{"formula": "cubic In2Ge2O7 (indium digermanate)", "sg": "Fd-3m, No. 227", "case": "Pt_In, 1 in 8", "xc": "AM05", "remark": "doubtful: it includes the strain energy of another functional's geometry", "substitution energy [eV]": 4.2}
{"formula": "Ni3Cu", "sg": "Imm2", "case": "(100) surface, 7.4 Å film", "xc": "mTASK", "electron work function [eV]": 3.6}
{"formula": "orthorhombic Al4CO4 (aluminium tetraoxycarbide)", "sg": "Cmc21, No. 36", "case": "Pt_Al (site 1 of 3), 1 in 24", "xc": "SCAN+rVV10", "total spin magnetic moment of the cell [μ_B]": 1, "largest atomic spin magnetic moment [μ_B]": 0.370}
{"formula": "monoclinic BaIrPtS2O4", "sg": "C2, No. 5", "xc": "SevenNet-0 (machine-learned potential)", "VRH shear modulus G [GPa]": 19.37, "VRH-averaged elastic modulus E [GPa]": 52.70, "highest zone-center phonon frequency of the computed cell [cm⁻¹]": 589.0, "νH": 0.360, "longitudinal wave velocity of the polycrystalline aggregate [km s⁻¹]": 3.633, "transverse acoustic velocity vT in polycrystalline form [km s⁻¹]": 1.699}
{"formula": "orthorhombic La2PdCu3", "sg": "Fmmm, No. 69", "case": "neutral Vac_Pd, 36-atom cell", "xc": "DFT (r2SCAN)", "density of states within about 0.4 eV of the Fermi energy [states/eV per atom]": 0.610}
{"formula": "CaPtAs", "sg": "P-6m2", "case": "(11-20) surface, 6.3 Å film", "xc": "DFT (LDA)", "calculated energy band gap [eV]": 0.0, "measured": "bulk CaPtAs (I41md): band gap = 0 eV (a metal, no gap)"}
{"formula": "trigonal SnGe2Se2Te", "sg": "P3m1, No. 156", "case": "Sb_Ge (site 2 of 4), 1 in 12", "xc": "DFT (LDA)", "substitution energy [eV]": 0.6}
{"formula": "trigonal Y2Rh3PdIn2", "sg": "P3m1, No. 156", "case": "neutral Pd_Y (next to 6 In, 1 Pd and 7 Rh), 32-atom cell", "xc": "DFT (r2SCAN)", "average outward movement of the atoms coordinating the defect site [Å]": -0.061, "greatest distance moved by any host atom [Å]": 0.163}